Simulation summary

Calculations on one F atom on free-standing monolayer h-BN with a Stone-Wales defect (the relaxed defect's two sides differ, and one is called the upper) with transition-state theory on RPBE-D3(0) on r2SCAN+rVV10 geometries (remark: not checked against measurements; bonds of the sheet break open; the atom heals the defect; rough, by a factor of ten or more; no tunnelling) yield a log10 of the rate of crossing the barrier through the sheet in s⁻¹ (from where it lands from above, 25 °C) of -49.3 and a log10 of the rate of crossing the barrier through the sheet in s⁻¹ (from where it lands from above, 400 °C) of -14.9.
Calculations on the band of the antisymmetric C-H stretch of CH3 bonded to C (6 modes per cell) at the reacting site after the step Cu(acac)2 → Cu(acac)* + acac* on clean Ru(0001) surface (supercell cross-section 1.0 nm²) with r2SCAN+rVV10 (remark: such values missed their lab check in r2SCAN+rVV10; the product may have lower forms) yield a harmonic wavenumber of the band's lowest mode of 3049 cm-1 and a harmonic wavenumber of the band's highest mode of 3141 cm-1.
With optB88-vdW//rev-vdW-DF2, we obtain for the reaction CCHCHCHC* → CCHCHCC* + H* on Si-terminated Mo5Si3(110) (remark: not checked against measurements) a reaction energy (each species adsorbed separately) of 0.47 eV.
With PBEsol (partly with r2SCAN force constants) + T-matrix and Boltzmann transport, we obtain for an interstitial silicon atom in beta-Ga$_{2}$O$_{3}$ (defect charge +4, conc. 1E20 cm-3, w/o free-carrier scattering, directional avg.) (remark: the same calculation in r2SCAN missed its lab check on dopants that give free carriers; the defect's scattering is probably a little low; rough, as a distortion around the defect is nearly unstable) a lattice thermal conductivity at 200 K of 11.2 W/(m K), a lattice thermal conductivity at 400 K of 7.10 W/(m K) and a lattice thermal conductivity at 600 K of 5.36 W/(m K).
Calculations on Ag diffusion along the Σ7 (321)[-111] symmetric tilt grain boundary in fcc Rh with PBEsol (remark: the same calculation in r2SCAN missed its lab check) yield an activation energy including any defect formation (along [-111]) of 1.84 eV, an activation energy including any defect formation (along [1-45]) of 2.14 eV, an activation energy in the easiest direction minus the bulk's of -1.99 eV and an activation energy in the easiest direction minus the bulk's, plus the segregation energy of -2.28 eV.
Calculations on the gas-phase dissociative ionization e⁻ + LaH(tBu)2 → LaH(tBu) + tBu⁺ + 2 e⁻ with PBE0-D3(BJ)//ωB97X-D3(BJ) (remark: not checked against measurements) yield a thermochemical threshold energy at 0 K of 9.05 eV.
With PBEsol, we obtain for the band of the antisymmetric C-H stretch of CH3 bonded to C (2 modes per cell) at the reacting site before the step O-H* + O-Ru(EtCp)* → (O)2Ru* + EtCpH (earlier: Ru(EtCp)(dmpd) binds at O-H and loses dmpd as Hdmpd; dmpd = 2,4-dimethylpentadienyl) on amorphous SiO$_{2}$ surface with 4.1 OH groups per nm² (supercell cross-section 1.5 nm²) (remark: one small patch, and a learned potential made the glass) a mean length of the stretching bonds of 1.103 Å.
With PBEsol on rescaled r2SCAN geometries, we obtain for helium trapped by the aluminum vacancy in TiAl$_{3}$ (I4/mmm) (He at V_Al, lowest-energy of the inequivalent Al sites, CN = 4 Ti + 8 Al, E$_{f}$ of V_Al included, μ_He from He gas, μ_Al from pure Al) (remark: not checked against measurements) a solution energy (without zero-point energy) of 3.39 eV and a solution energy (with zero-point energy from r2SCAN) of 3.45 eV.
Calculations on an O atom (bonded to 3 In and 1 Zn; 2.69 Å from the defect) at an O vacancy with one H 2.1 Å away (charge -1; as H on metal; the missing O was bonded to 3 In; the metals nearest to the vacant site are In at 1.8 Å, In at 2.1 Å, In at 2.5 Å, In at 3.7 Å and In at 3.7 Å) in amorphous mixed oxide of indium, gallium and zinc in the atomic proportions 3:1:2 with r²SCAN (remark: not checked against measurements; a learned potential made the glass; the structure isn't a minimum in HSE06; it may ionize in a larger cell; metals trap two of the electrons, and in HSE06 such forms are almost never as stable as charge +1; without the cell's charged background, about 0.2 eV higher per unit of positive charge; with the core hole its sign may differ) yield an initial-state O 1s binding-energy shift (relative to its element's mean in the defect-free film) of -0.10 eV and an initial-state O 1s binding-energy shift (relative to the same atom without the defect) of 0.17 eV.
Calculations on a Zn atom (bonded to 4 O and 1 H; to 4 O without the defect; 1.96 Å from the defect) at an O vacancy holding one H (charge -1; as H on metal; the missing O was bonded to 2 Ga and 2 Zn; nearest metals Ga at 1.8 Å, Zn at 2.2 Å, Ga at 2.4 Å, Zn at 3.3 Å and Ga at 3.6 Å) in amorphous mixed oxide of indium, gallium and zinc in the atomic proportions 1:3:2 with r²SCAN (remark: such values missed their lab check; a learned potential made the glass; metals trap two of the electrons, and in HSE06 such forms are almost never as stable as charge +1) yield a quadrupole coupling C_Q of ⁶⁷Zn of 39.7 MHz and a field-gradient asymmetry η of 0.61.
With binary-encounter-Bethe (BEB) theory on G0W0 levels//ωB97X-D3(BJ), we obtain for gaseous GeCl(OH)2 (name: chlorodihydroxogermanium) (remark: not checked against measurements) a total electron-impact ionization cross section at 10 eV of 0.0418 Å², a total electron-impact ionization cross section at 12 eV of 0.199 Å², a total electron-impact ionization cross section at 15 eV of 1.30 Å², a total electron-impact ionization cross section at 20 eV of 3.56 Å², a total electron-impact ionization cross section at 30 eV of 6.85 Å² and a total electron-impact ionization cross section at 50 eV of 9.70 Å².
Calculations on an In atom (bonded to 5 O; 3.45 Å from the defect) at an O vacancy holding two H (charge 0; as two H on metals; the missing O was bonded to 3 In; nearest metals In at 1.8 Å, In at 2.2 Å, In at 2.3 Å, In at 3.1 Å and In at 3.3 Å) in amorphous In-Zn-O with In:Zn = 5:1 with LAK on r2SCAN geometries (remark: such values missed their lab check, which had only other elements; a learned potential made the glass; includes a lasting rearrangement of the glass) yield a quadrupole coupling C_Q of ¹¹⁵In of -128 MHz.